DFT results

formula; space group; theory; spin splitting between the valence band edges [eV]; energy of the other spin channel's band edge above the conduction band minimum [eV]
Tl6Fe3Br14; P1; r2SCAN+U+rVV10; 0.18; 0.01
Sr4FeRh2O9; P321; r2SCAN+U; 0.05; 0.02
Rb2Sc2PaSe6; C2/m; r2SCAN+rVV10; 1.61; 0.08
C28H28CuN2O8; P-1; r2SCAN+rVV10; 0.00; 1.11
Ag1 F6 K1 Na1; C2, No. 5; r2SCAN; 0.97; 0.33
Eu1 K3 O8 V2; P2₁/m, No. 11; r2SCAN; 0.23; 3.24
LiIn2CrBr6; P21/c; r2SCAN+U+rVV10; 0.07; 1.63
Li4 Mn1 O16 P4 V3; Pm, No. 6; r2SCAN+U; 0.01; 0.03
Eu2Mg3H10; C2/m; r2SCAN; 2.49; 0.45
Fr2 Pu1 Se3; C2/m, No. 12; r2SCAN+rVV10; 0.30; 1.49
Ca1 La1 Mn1 O6 Ru1; Pc, No. 7; r2SCAN+U; 0.87; 2.04
YbNbO4; C2/c; r2SCAN; 0.27; 2.91
CoRh2TiO6; R3; r2SCAN+U; 0.06; 0.03
KYCrCl6; C2/c; r2SCAN+U+rVV10; 2.44; 1.48
B4 Bi4 O14; P1̄, No. 2; r2SCAN; 0.03; 2.93
Cr1 F2 O8 P2 V1; P1̄, No. 2; r2SCAN+U; 1.03; 0.15